DFT results

We ran HSE06 ΔSCF on r2SCAN geometries on a metal with a share of the trapped electrons at an O vacancy holding one H (charge -1; with two electrons trapped on metals) in amorphous InGaZnO_x (In/Ga/Zn molar ratio 5/1/3) (remark: not checked against measurements; a learned potential made the glass; most sites may ionize in a larger cell; most sites are probably less stable than at charge +1) and found that its scatter (1σ) of the core-level In 3d binding-energy shift (over 10 sites where that is In) is 0.17 eV.
We ran r2SCAN ΔSCF on HSE06 geometries on the mean line of the regular Hf atoms inside the orthorhombic Hf0.5Zr0.5O2 in a stack of Hf0.5Zr0.5O2 (orthorhombic, (100) orientation) on Al2O3 (amorphous) (remark: one small model of the interface; the alloy is an ordered stand-in) and found that its difference of the Hf 4f binding energy from that of gaseous HfF4 (the solid's counted from the valence band maximum of orthorhombic Hf0.5Zr0.5O2, and the gas's from the vacuum level) is -10.84 eV.
When the reaction HfCl4 → HfCl3* + Cl* at a full inhibitor layer of aniline (bound by aniline → C6H6N* + ½ H2; 2.6 per nm²) on Mo(110) (clean surface) (in-plane cell area 1.54 nm², pressure of the gas 10 Pa) is calculated with transition-state theory on r2SCAN+rVV10 (remark: not checked against measurements; an unconfirmed saddle; the inhibitors move aside, over an unknown barrier; with estimated vibrations), the Arrhenius activation energy of the reaction from the adsorbed state (250 °C) is 1.13 eV, the log10 of the prefactor of the reaction from the adsorbed state in s⁻¹ (250 °C) is 13.1, the log10 of the rate constant of the reaction from the adsorbed state in s⁻¹ (250 °C) is 2.2, the log10 of the reverse rate constant in s⁻¹ (250 °C) is 4.4 and the log10 of the forward rate per site in s⁻¹, ignoring the reverse reaction (250 °C) is -5.0.
When an O atom (bonded to 3 Ga and 1 Zn; to 2 Ga and 1 Zn without the defect; 3.76 Å from the defect) at interstitial H (charge -1; as a hydroxyl; nearest metals Ga at 2.4 Å, Zn at 2.6 Å, In at 3.0 Å, Ga at 3.1 Å and Zn at 3.3 Å) in amorphous InGaZnO_x (In/Ga/Zn molar ratio 1/3/2) is calculated with r2SCAN (remark: such values missed their lab check; a learned potential made the glass; metals trap two of the electrons, and in HSE06 such forms are almost never as stable as charge +1; includes a lasting rearrangement of the glass), the quadrupole coupling C_Q of ¹⁷O is 3.05 MHz and the field-gradient asymmetry η is 0.85.
When the aqueous cleavage of the Si-O bond of Si(CH3)-O at a corner of the cage Si4O6, whose other corners bear H (a cluster model of a low-k organosilicate) by water (3 additional explicit water molecules, pure water, direct pathway without an adduct) is calculated with ωB97M-V/SMD//B3LYP-D4 (remark: this method missed its lab check; the change with temperature is unreliable), the Gibbs energy barrier at 80 °C (largest rise from the reactants or any minimum reached first) is 94.8 kJ/mol, the log10 of the Eyring rate per bond in s⁻¹ (80 °C, in pure water) is -1.1, the Gibbs energy barrier at 160 °C (largest rise from the reactants or any minimum reached first) is 109.6 kJ/mol and the log10 of the Eyring rate per bond in s⁻¹ (160 °C, in pure water) is -0.3.
When Ti(NH2)I4(a) → Ti(NH)I4(a) + H(a) on TiN(100)-N/Ti is calculated with rev-vdW-DF2, the N-H distance in the transition state (breaking bond) is 1.40 Å, the magnitude of the transition state's imaginary frequency (rigid slab) is 1382 cm-1, the net Bader charge on the adsorbate in the transition state is -0.86 e and the zero-point correction to the forward barrier is -0.15 eV.
We ran ωB97M-V//ωB97X-D3(BJ) on electron-impact dissociative attachment of AlCl2 gas forming AlCl and Cl⁻ (remark: not checked against measurements) and found that its thermochemical threshold energy at 0 K is -0.74 eV.
When the dissociation of NH2NH* into NHNH* and H* on N-terminated ε-TaN(10-11) is calculated with RPBE//rev-vdW-DF2 (remark: not checked against measurements), the reaction energy (each species adsorbed separately) is -1.50 eV.
When the reaction O-H* + InCl3 → O-InCl2* + HCl (first ligand exchange) on α-cristobalite SiO2(101) with 4.9 single silanols per nm² (1.63 nm² cell) is calculated with r2SCAN+rVV10, the length of the new In-O bond in the product is 1.99 Å.
We ran LDA on P21/c ZrO2 with 3.12% of the cations replaced by Ba, charge-balanced by O vacancies at 1.56% site concentration (in-plane lattice fixed to the polar phase's (111) plane at +1% biaxial strain, most stable orientation of this phase, one Zr31BaO63 special quasirandom structure) (remark: not checked against measurements) and found that its energy relative to the polar Pca21 film is 22.6 meV per formula unit.
We ran r2SCAN on the jump of one matrix hafnium atom into an adjacent vacant hafnium site in HfSi2 in Cmcm (d = 3.66 Å, Δ(x, y, z) = (-1, 0, 0) in fractional coordinates) (remark: not checked against measurements; another atom leaves its site on the way) and found that its energy barrier is 5.51 eV.
We ran r2SCAN ΔSCF on r2SCAN+rVV10 geometries on a surface Hf atom (bonded to 6 O and H; 1.6 Å below the adsorbate-free surface's top heavy atom) beside reacted SiH3Cl (split into SiH3 (on Hf and O) and Cl (on Hf)) on HfO2(-111) (monoclinic, hydroxylated, 2.3 terminal OH nm⁻² + 2.3 bridging OH nm⁻²) (surface concentration Γ = 0.76 nm⁻²) (remark: its lab check passed, but had no case like this; its calibration, in a metal, may not carry over; other products may be lower; less sure for a transition metal in a compound) and found that its core-level Hf 4f7/2 binding energy (from the vacuum level of the adsorbate-free surface, calibrated to one measured line) is 21.51 eV.
When Ge-H bond cleavage in Ge(SiH3)2(OH)-H (SiGe cluster model) by aqueous OH⁻ (1 M etchant, 3 more waters treated explicitly, associative channel, distinct from the lowest-lying path found) is calculated with ωB97M-V/SMD//B3LYP-D4 (remark: this method missed its lab check; ωB97M-V's barriers for Ge and SiGe are far above those from measured etch rates), the Gibbs energy barrier at 25 °C (largest rise from the reactants or any minimum reached first) is 102.9 kJ/mol.
When an O atom (bonded to 4 Zn at 1.94 to 2.08 Å) in amorphous InGaZnO_x (In/Ga/Zn molar ratio 1/1/4) (sample 3, generated by quenching, no defect introduced) is calculated with LAK on r2SCAN geometries (remark: such values missed their lab check; a learned potential made the glass), the quadrupole coupling C_Q of ¹⁷O is 3.65 MHz.
We ran r2SCAN on Zr on Y's site in cubic Y2O3 in Ia-3 (in its lowest form at each charge) (remark: its two charges lie on unlike sites or axes; not checked against measurements) and found that its transition level above valence band (+1/0) is 4.32 eV, its pressure coefficient of the transition level's height above the valence band (+1/0) is 15 meV/GPa and its pressure coefficient of the transition level's depth below the conduction band (+1/0) is 12 meV/GPa.
We ran ωB97M-V//ωB97X-D3(BJ) on gaseous GeBrI (name: bromoiodogermylene) and found that its Ge 4p share of the extra electron's orbital in the relaxed anion is 83 %, its I 5p share of the extra electron's orbital in the relaxed anion is 8 %, its Br 4p share of the extra electron's orbital in the relaxed anion is 7 % and its root-mean-square radius of the extra electron's orbital in the relaxed anion is 2.0 Å.
When Li(i) diffusion in monoclinic ZrO2 in P21/c (path: the lowest for long-range travel within one plane, charge +1) is calculated with PBEsol (remark: not checked against measurements), the migration barrier is 1.13 eV.
We ran detailed balance with unit sticking on rev-vdW-DF2 on adsorbed HN(CH3)2 on Si-terminated Mo5Si3(110) (remark: this method missed its lab check on binding energies) and found that its log10 of the desorption rate constant in s⁻¹ (200 °C) is 6.5, its log10 of the desorption rate constant in s⁻¹ (300 °C) is 8.4 and its log10 of the desorption rate constant in s⁻¹ (400 °C) is 9.6.
When a C atom (bonded to H, N and C, and to W of the surface; one of 2 alike) of intact adsorbed imidazole on bare W(110) slab (surface concentration Γ = 0.88 nm⁻²) is calculated with r2SCAN ΔSCF on r2SCAN+rVV10 geometries (remark: its lab check passed, but had no case like this), the core-level C 1s binding energy (from the Fermi level, calibrated to one measured line) is 284.66 eV.
We ran B3LYP-D4/C-PCM with no outer waters on aqueous [Au(CH4N2S)2]⁺ (linear, singlet, ligand bound by 2 S; ligand, in any protonation state: thiourea) and found that its bond length from Au to the ligand's S is 2.334 Å.
We ran r2SCAN+rVV10//rev-vdW-DF2 on the reaction Cu(hfac)2* → Cu(CF3C(O)CC(CF3)O)(hfac)* + H* on Al-terminated θ-CuAl2(001) precovered with 3.8 CH3 per nm² (1.83 nm² cell, hfac: hexafluoroacetylacetonate) (remark: the same calculation in rev-vdW-DF2 missed its lab check on clean surfaces' barriers; the surface itself rearranges; it may split as it lands; the search may have missed a lower arrangement of the layer) and found that its activation barrier from the adsorbed reactant is 2.66 eV.
We ran ωB97M-V//ωB97X-D3(BJ) on the pre-reaction complex for the gas-phase abstraction reaction RhCl3 + SiH3 → RhCl2 + SiH3Cl (total electron spin 1/2) (remark: not checked against measurements; a ground state's spin is unsure) and found that its enthalpy at 298 K relative to the separated reactants is -267.9 kJ/mol.
We ran LAK on r2SCAN geometries on crystalline InGaZnO4 (R3m) containing 7.7×10²⁰ cm⁻³ of substitutional Ta on 6.25% of the Ga positions (Ga and Zn on separate crystal planes, periodically arranged neutral dopants, cell fixed to the undoped r2SCAN one, spin-orbit interaction omitted) (remark: not checked against measurements) and found that its shift of the valence band edge on doping (aligned at the host's cores) is -0.040 eV, its spectral weight kept by the valence band edge is 91 %, its share of the valence band edge on Ta is 0.1 %, its shift of the conduction band edge on doping (aligned at the host's cores) is -0.009 eV, its spectral weight kept by the conduction band edge is 99 % and its share of the conduction band edge on Ta is 0.7 %.
When the reaction [C2H2N3]* + Mo(CO)6 → [C2H2N3]Mo(CO)5* + CO at a full inhibitor layer of 1,2,4-triazole (bound by triazole + OH* → C2H2N3* + H2O; 2.7 per nm²), less one molecule per cell, on OH-terminated amorphous Al2O3 (7.2 OH nm⁻²) (in-plane cell area 1.11 nm², pressure of the gas 10 Pa) is calculated with transition-state theory on r2SCAN+rVV10 (remark: not checked against measurements; an unconfirmed saddle; one patch of a glass that a learned potential made; the separated products may be too high; the slab has a lower form; with estimated vibrations), the log10 of the net rate per site in s⁻¹, ignoring competing reactions (150 °C) is -9.2, the log10 of the net rate per site in s⁻¹, ignoring competing reactions (250 °C) is -7.4 and the log10 of the net rate per site in s⁻¹, ignoring competing reactions (350 °C) is -6.1.
When wurtzite AlN doped with 8.33% B on the cation sites, with the dopants aligned in continuous columns along the c axis (fully relaxed Al44B4N48 supercell, single-domain) is calculated with r2SCAN+rVV10 (remark: this method missed its lab check), the piezoelectric constant d33 is 4.9 pm/V, the piezoelectric constant d31 is -1.9 pm/V, the piezoelectric constant d15 is -1.8 pm/V and the piezoelectric constant d33,f of a clamped film (along c) is 3.78 pm/V.
When the reaction NiCp2* → Ni(cyclo[CCHCHCHCH])(Cp)* + H* on Ni/Si-terminated NiSi(111) precovered with 1.3 (Cp) per nm² (simulation cell of 1.54 nm² in the surface plane) is calculated with harmonic transition-state theory on optB88-vdW//rev-vdW-DF2 (remark: the same calculation in rev-vdW-DF2 missed its lab check on clean surfaces' barriers; may be too fast, as any rise to the separated fragments isn't counted), the log10 of the forward rate constant in s⁻¹ (200 °C) is 7.5, the log10 of the forward rate constant in s⁻¹ (300 °C) is 8.7 and the log10 of the forward rate constant in s⁻¹ (400 °C) is 9.5.
We ran rev-vdW-DF2//r2SCAN+rVV10 on the reaction Ru(dmbd)(CO)3 → Ru(dmbd)(CO)2* + CO* (Ru(dmbd)(CO)3 = tricarbonyl(2,3-dimethylbutadiene)ruthenium) at a full inhibitor layer of pyridine (bound by pyridine → pyridine*; 2.5 per nm²), less one molecule per cell, on Ru(0001) (clean surface) (lateral cell area: 1.57 nm²) (remark: not checked against measurements; an unconfirmed saddle) and found that its transition-state energy (relative to the separated reactants) is -3.20 eV and its activation barrier (from the adsorbed state) is 0.03 eV.
We ran r2SCAN-D4//ωB97X-D3(BJ) on the gas-phase electron-impact dissociative ionization CH3OO + e⁻ → O⁺ + OCH3 + 2e⁻ (parent molecule: methylperoxyl radical) (remark: not checked against measurements) and found that its thermochemical threshold energy at 0 K is 16.36 eV.
When wurtzite GaN with Zn on 8.33% of the cation sites and Ti on 8.33% of the cation sites ((0001) film at +2% biaxial strain, one quasi-random Ga40Zn4Ti4N48 cell) is calculated with r2SCAN+rVV10, the mean Bader charge of Ga is 1.66 e, the mean Bader charge of Zn is 1.12 e, the mean Bader charge of Ti is 2.05 e and the mean Bader charge of N is -1.65 e.
We ran harmonic transition-state theory on rev-vdW-DF2 on the reaction SiF3* → SiF2* + F* on Co/Si-terminated CoSi(100) (remark: this method missed its lab check on barriers) and found that its log10 of the forward rate constant in s⁻¹ (200 °C) is 5.7, its log10 of the forward rate constant in s⁻¹ (300 °C) is 6.9, its log10 of the forward rate constant in s⁻¹ (400 °C) is 7.7 and its log10 of the backward rate constant in s⁻¹ (300 °C, per site at unit coverages) is 10.8.
When Si on Se's site in gamma-InSe in R3m (on the 3a site with 3 In neighbours at a mean 2.65 Å) is calculated with DD-RSH-CAM (remark: a further charge may be stable), the highest stable charge is 0.00 e.
When a proton attached to N at the 180° (10-10) domain boundary in wurtzite-type GaN (IDB* zigzag inversion boundary, net charge +1 on the defect, defect density on the wall 1 per 99 Å²) is calculated with HSE06 on r2SCAN+rVV10 geometries (remark: not checked against measurements; uncorrected for its images' field, which can attract the wall), the binding energy to the wall (positive if they attract) is 0.552 eV and the size of its energy difference between the two domains is 0.000 eV.